DFT results

Formula, Symmetry, Method, Energy above the rivals' mixture by the RPA [meV per atom]
SiB4O8, C2, the RPA on the rivals' mixture (on r2SCAN's orbitals), 42
ScGaAlN3, Cc, the RPA on the rivals' mixture (on r2SCAN's orbitals), 152
TaVRe2, Fm-3m, the RPA on the rivals' mixture (on r2SCAN's orbitals), 72
Nb4CN2, Cmmm, the RPA on the rivals' mixture (on r2SCAN's orbitals), 39